First-principles data

r²SCAN+rVV10 predicts that the etch step (*C)2(*CH)CH + HF(g) + HF(g) → (*C)2(*CH)CF + HF(g) + H2(g) (HF replacing H, with a second HF as the proton's relay) on diamond(100)-(2×1) with each dimer atom capped by one H (1.01 nm² slab model) has a zero-point vibrational energy (ZPVE) correction to the coadsorption energy of the two unreacted molecules of 0.11 eV and a ZPVE term in ΔE_r (sep. reactants → sep. products) of -0.22 eV. r²SCAN+rVV10 predicts that the etch step (*N)2(*NH)Si(OH) + HF(g) + HF(g) → (*N)(*NH)SiF(OH) + *NH + HF(g) (HF breaking the Si-N back bond (to *N), with a second HF as the proton's relay) on β-Si3N4(0001) with 6.0 OH and 6.0 NH per nm² (1.50 nm² cell) (remark: the surface is metastable, as it has a lower form) has a zero-point vibrational energy (ZPVE) correction to the coadsorption energy of the two unreacted molecules of 0.16 eV and a ZPVE term in ΔE_r (sep. reactants → sep. products) of 0.11 eV. r²SCAN+rVV10 gives the etch step *Al + *OH + HF(g) + NH3(g) → *Al-F + H2O(g) + NH3(g) (HF turning OH into H2O, with NH3 as the proton's relay) on AlN(10-10), with one OH on each top Al and one H on each top N (0.93 nm² cell) (remark: the surface is metastable, as it has a lower form) a zero-point vibrational energy (ZPVE) correction to the coadsorption energy of the two unreacted molecules of 0.16 eV and a ZPVE term in ΔE_r (sep. reactants → sep. products) of 0.01 eV.